Simulation summary

| Formula | Case | Method | Remark | Result |
|---|---|---|---|---|
| single layer of SnS-type SiS | optimized after seeding polar displacements | r2SCAN+rVV10 | not checked against measurements; another form is lower than the polar one | valence band maximum relative to the vacuum above (at Γ) -5.513 eV; conduction band minimum relative to the vacuum above (at 0.83 of the way from Γ to Y) -3.916 eV |
| two-layer SnSSe on PtSe2 heterostructure in the AbC AcB stacking, with Se-Sn-S sequence from the bottom in the top layer | stacking sequence read from the bottom up, capital letters denote anions, lattice-matched by strain | optB86b-vdW | not checked against measurements | valence band maximum relative to the vacuum above -5.859 eV; conduction band minimum relative to the vacuum above -5.607 eV |
| single layer of NbOI2-type TiOBr2 | optimized after seeding polar displacements | DFT-r2SCAN | not checked against measurements | valence band maximum relative to the vacuum above -7.072 eV; conduction band minimum relative to the vacuum above -5.390 eV |
| antiparallel bilayer of Bi2Te3 in AbCaB CbAcB stacking | stacking listed bottom to top, anions in uppercase | optB86b-vdW | not checked against measurements | valence band maximum relative to the vacuum above -5.169 eV; conduction band minimum relative to the vacuum above -4.504 eV |
| monolayer of MgCl2 stacked on an identically oriented SnS2 monolayer in the AbC BcA arrangement | stacking sequence read from the bottom up, capital letters denote anions, lattice-matched by strain | DFT (LDA) | not checked against measurements | valence band maximum relative to the vacuum above -6.729 eV; conduction band minimum relative to the vacuum above -5.291 eV |
| monolayer H-MoTe2 on a polar monolayer of CuGaP2Se6 | √3×√3 on 1×1 cells, rotated by 30°, the polar layer strained to fit, the polar layer's dipole towards H-MoTe2, which lies on its side with the Cu | HSE06 on r2SCAN+rVV10 geometries | not checked against measurements; the polarity is only the starting one, as the polar layer doesn't keep both | valence band maximum relative to the vacuum above (at Γ in the supercell's folded zone) -5.226 eV; share of the valence band maximum on layer 1 from the bottom 0.00 %; share of the valence band maximum on layer 2 from the bottom 100 %; conduction band minimum relative to the vacuum above (at K in the supercell's folded zone) -3.944 eV; share of the conduction band minimum on layer 1 from the bottom 96 %; share of the conduction band minimum on layer 2 from the bottom 4 % |
| AbA CaC AbA BcB AbA BcB-stacked 6-layer WSe2 | stacking listed bottom to top, anions in uppercase | rev-vdW-DF2 with spin-orbit coupling | not checked against measurements | valence band maximum relative to the vacuum above (at Γ) -5.058 eV; share of the valence band maximum on layer 1 from the bottom 1 %; share of the valence band maximum on layer 2 from the bottom 6 %; share of the valence band maximum on layer 3 from the bottom 23 %; share of the valence band maximum on layer 4 from the bottom 40 %; share of the valence band maximum on layer 5 from the bottom 25 % |
| 4L GaSe (AbbA/BaaB/AccA/CaaC) | stacking listed bottom to top, anions in uppercase | DFT (LDA) | not checked against measurements | valence band maximum relative to the vacuum above -5.357 eV; conduction band minimum relative to the vacuum above -4.149 eV |
| polar α-In2Se3-type monolayer In2Te3 covered with a monolayer of SnSe2 | 30°-twisted 2×2-on-√3×√3 heterostructure, misfit strain in the polar layer, its tetrahedral side in contact, its dipole directed toward SnSe2 | HSE06 on r2SCAN+rVV10 geometries | not checked against measurements; rough, as the gap is nearly or fully closed | valence band maximum relative to the vacuum above (at 0.50 of the way from Γ to K in the supercell's folded zone) -5.165 eV; share of the valence band maximum on layer 1 from the bottom 100 %; share of the valence band maximum on layer 2 from the bottom 0.00 %; conduction band minimum relative to the vacuum above (at Γ in the supercell's folded zone) -5.112 eV; share of the conduction band minimum on layer 1 from the bottom 1 %; share of the conduction band minimum on layer 2 from the bottom 99 % |
| bilayer of GaSe-type Ga2SSe (S-Ga-Ga-Se from the bottom) on ZrS2 in AbC AccA stacking | stacking sequence read from the bottom up, capital letters denote anions, lattice-matched by strain | r2SCAN+rVV10 | not checked against measurements | valence band maximum relative to the vacuum above (at 0.17 of the way from Γ to K) -6.050 eV; share of the valence band maximum on layer 1 from the bottom 11 %; share of the valence band maximum on layer 2 from the bottom 89 %; conduction band minimum relative to the vacuum above (at M) -5.065 eV; share of the conduction band minimum on layer 1 from the bottom 99 %; share of the conduction band minimum on layer 2 from the bottom 1 % |
| monolayer InS (GaSe type) on monolayer SnSe2, parallel-stacked, AbC AbbA | stacking sequence read from the bottom up, capital letters denote anions, lattice-matched by strain | DFT (LDA) | not checked against measurements | valence band maximum relative to the vacuum above -6.158 eV; conduction band minimum relative to the vacuum above -5.433 eV |
| a 6-layer stack of BN in Ab Bc Ca Bc Ca Ab stacking | sites lettered from the bottom, anions in capitals | r2SCAN+rVV10 | not checked against measurements | valence band maximum relative to the vacuum above (at K) -5.730 eV; share of the valence band maximum on layer 1 from the bottom 100 %; share of the valence band maximum on layer 2 from the bottom 0.00 %; share of the valence band maximum on layer 3 from the bottom 0.00 %; share of the valence band maximum on layer 4 from the bottom 0.00 %; share of the valence band maximum on layer 5 from the bottom 0.00 % |
| WSi2N4/WSi2N4 bilayer at 0° twist in AbBcBbA BcCaCcB registry | with -2% biaxial strain applied, stacking notation starts at the bottom, capitals mark anions | DFT (LDA) | not checked against measurements | valence band maximum relative to the vacuum above -5.534 eV; conduction band minimum relative to the vacuum above -3.267 eV |
| Al2SeTe2 monolayer, α-In2Se3 structure, tellurium-aluminum-selenium-aluminum-tellurium from the bottom | relaxed from a polar starting structure with the fourfold-coordinated metal at the bottom and the sixfold-coordinated one on top | HSE06 on r2SCAN+rVV10 geometries | not checked against measurements | valence band maximum relative to the vacuum above (at Γ) -6.097 eV; conduction band minimum relative to the vacuum above (at 0.96 of the way from Γ to M) -4.355 eV |
| a bilayer of BiTeI (Te-Bi-I from the bottom) on BiTeI (I-Bi-Te from the bottom) in AcB AcB stacking | sites lettered from the bottom, anions in capitals | rev-vdW-DF2 | not checked against measurements | valence band maximum relative to the vacuum above -5.614 eV; conduction band minimum relative to the vacuum above -4.597 eV |
| MoSi2N4/MoSi2N4 bilayer at 0° twist in AbBcBbA BcCaCcB registry | with +4% biaxial strain applied, stacking notation starts at the bottom, capitals mark anions | rev-vdW-DF2 | not checked against measurements | valence band maximum relative to the vacuum above -5.107 eV; conduction band minimum relative to the vacuum above -4.341 eV |
| AA-stacked bilayer 1T-CdCl2 | stacking listed bottom to top, anions in uppercase | rev-vdW-DF2 with spin-orbit coupling | not checked against measurements | valence band maximum relative to the vacuum above (at Γ) -8.072 eV; share of the valence band maximum on layer 1 from the bottom 50 %; share of the valence band maximum on layer 2 from the bottom 50 %; conduction band minimum relative to the vacuum above (at Γ) -4.473 eV; share of the conduction band minimum on layer 1 from the bottom 50 %; share of the conduction band minimum on layer 2 from the bottom 50 % |
| bilayer of α-In2Se3-type In2Te3 (fourfold side down) in AbBcA BcCaB stacking | stacking listed bottom to top, anions in uppercase | optB86b-vdW | not checked against measurements; rough, as the gap is nearly or fully closed; a layer's own planes slip at some shifts, so it may keep its form only by symmetry | valence band maximum relative to the vacuum above -5.597 eV; conduction band minimum relative to the vacuum above -5.564 eV |
| single layer of SnS-type GeTe | optimized after seeding polar displacements | HSE06 on r2SCAN+rVV10 geometries | not checked against measurements | valence band maximum relative to the vacuum above (at 0.75 of the way from Γ to X) -4.360 eV; conduction band minimum relative to the vacuum above (at 0.80 of the way from Γ to Y) -3.178 eV |
| van der Waals bilayer of WSSe in AbA BcB registry with the Se sides of its two Se-W-S layers facing each other | at 4 GPa vertical pressure, sites listed from the bottom up, capitals for anions | DFT (LDA) | not checked against measurements | valence band maximum relative to the vacuum above -5.723 eV; conduction band minimum relative to the vacuum above -4.515 eV |
| bilayer of GaSe-type GaInS2 (S-In-Ga-S from the bottom) on SnSe2 in AbC BccB stacking | stacking sequence read from the bottom up, capital letters denote anions, lattice-matched by strain | DFT (LDA) | not checked against measurements | valence band maximum relative to the vacuum above -5.645 eV; conduction band minimum relative to the vacuum above -5.077 eV |
| AA-stacked bilayer 1T-CdI2 | stacking listed bottom to top, anions in uppercase | rev-vdW-DF2 | not checked against measurements | valence band maximum relative to the vacuum above -6.407 eV; conduction band minimum relative to the vacuum above -4.157 eV |
| a bilayer of MoSiGeN4 (N-Ge-N-Mo-N-Si-N from the bottom) on WSi2N4 in AbBcBbA CbBaBbC stacking | sites lettered from the bottom, anions in capitals, strained to a common lattice | r2SCAN+rVV10 | not checked against measurements | valence band maximum relative to the vacuum above (at Γ) -4.579 eV; share of the valence band maximum on layer 1 from the bottom 99 %; share of the valence band maximum on layer 2 from the bottom 1 %; conduction band minimum relative to the vacuum above (at K) -3.688 eV; share of the conduction band minimum on layer 1 from the bottom 0.00 %; share of the conduction band minimum on layer 2 from the bottom 100 % |
| bilayer of α-In2Se3-type Ga2Te3 (fourfold side down) in AbBcA BcCaB stacking | stacking listed bottom to top, anions in uppercase | rev-vdW-DF2 | not checked against measurements; rough, as the gap is nearly or fully closed; a layer's own planes slip at some shifts, so it may keep its form only by symmetry | valence band maximum relative to the vacuum above -5.273 eV; conduction band minimum relative to the vacuum above -5.336 eV |
| bilayer of GaSe-type GaInS2 (S-Ga-In-S from the bottom) on HfSe2 in AbC AbbA stacking | stacking sequence read from the bottom up, capital letters denote anions, lattice-matched by strain | r2SCAN+rVV10 | not checked against measurements | valence band maximum relative to the vacuum above (at Γ) -6.226 eV; share of the valence band maximum on layer 1 from the bottom 100 %; share of the valence band maximum on layer 2 from the bottom 0.00 %; conduction band minimum relative to the vacuum above (at M) -5.374 eV; share of the conduction band minimum on layer 1 from the bottom 98 %; share of the conduction band minimum on layer 2 from the bottom 2 % |
| a bilayer of PtSSe (S-Pt-Se from the bottom) on PtSe2 in AbC BcA stacking | sites lettered from the bottom, anions in capitals, strained to a common lattice | rev-vdW-DF2 | not checked against measurements | valence band maximum relative to the vacuum above -5.096 eV; conduction band minimum relative to the vacuum above -4.450 eV |
| antiparallel MgBr2/ZrSe2 heterobilayer with AbC AcB stacking (MgBr2 on top) | stacking sequence read from the bottom up, capital letters denote anions, lattice-matched by strain | DFT (LDA) | not checked against measurements | valence band maximum relative to the vacuum above -5.539 eV; conduction band minimum relative to the vacuum above -5.228 eV |
| bilayer of GaSe-type Ga2SSe (S-Ga-Ga-Se from the bottom) on GaS in AbbA BccB stacking | stacking sequence read from the bottom up, capital letters denote anions, lattice-matched by strain | r2SCAN+rVV10 | not checked against measurements | valence band maximum relative to the vacuum above (at 0.14 of the way from Γ to K) -5.919 eV; share of the valence band maximum on layer 1 from the bottom 52 %; share of the valence band maximum on layer 2 from the bottom 48 %; conduction band minimum relative to the vacuum above (at M) -3.642 eV; share of the conduction band minimum on layer 1 from the bottom 56 %; share of the conduction band minimum on layer 2 from the bottom 44 % |
| 4-layer GaS slab in the AbbA/BccB/CbbC/BaaB stacking order | stacking listed bottom to top, anions in uppercase | DFT (LDA) | not checked against measurements | valence band maximum relative to the vacuum above -5.839 eV; conduction band minimum relative to the vacuum above -4.232 eV |
| a bilayer of HfSSe (S-Hf-Se from the bottom) on HfS2 in AbC AcB stacking | sites lettered from the bottom, anions in capitals, strained to a common lattice | HSE06 on r2SCAN+rVV10 geometries | not checked against measurements | valence band maximum relative to the vacuum above (at Γ) -6.283 eV; share of the valence band maximum on layer 1 from the bottom 0.00 %; share of the valence band maximum on layer 2 from the bottom 100 %; conduction band minimum relative to the vacuum above (at M) -4.920 eV; share of the conduction band minimum on layer 1 from the bottom 74 %; share of the conduction band minimum on layer 2 from the bottom 26 % |
| bilayer of boron phosphide on WSSe (S-W-Se from the bottom) in AbA Cb stacking | stacking sequence read from the bottom up, capital letters denote anions, lattice-matched by strain | r2SCAN+rVV10 | not checked against measurements | valence band maximum relative to the vacuum above (at K) -5.058 eV; share of the valence band maximum on layer 1 from the bottom 83 %; share of the valence band maximum on layer 2 from the bottom 17 %; conduction band minimum relative to the vacuum above (at K) -4.276 eV; share of the conduction band minimum on layer 1 from the bottom 2 %; share of the conduction band minimum on layer 2 from the bottom 98 % |
| an antiparallel bilayer of WGe2N4 in AbBcBbA BaAcAaB stacking | sites lettered from the bottom, anions in capitals | r2SCAN+rVV10 | not checked against measurements | valence band maximum relative to the vacuum above (at 0.03 of the way from Γ to K) -5.254 eV; share of the valence band maximum on layer 1 from the bottom 50 %; share of the valence band maximum on layer 2 from the bottom 50 %; conduction band minimum relative to the vacuum above (at K) -3.947 eV; share of the conduction band minimum on layer 1 from the bottom 50 %; share of the conduction band minimum on layer 2 from the bottom 50 % |